crystal & system & method & remark & binding energy (positive if bound) relative to a free F atom (charge +1 before and after) [eV] & binding energy (positive if bound) relative to a free F atom (Fermi level at the CBM of orthorhombic Hf0.5Zr0.5O2) [eV] \\
\hline
oxygen vacancy with an added fluorine atom near the interface of orthorhombic Hf$_{0.5}$Zr$_{0.5}$O$_2$(100) deposited on amorphous Al$_2$O$_3$ & 0.7 Å deep in a-Al$_2$O$_3$, measured from interface 1 & HSE & one site in one model; not checked against measurements & 6.81 & 6.00 \\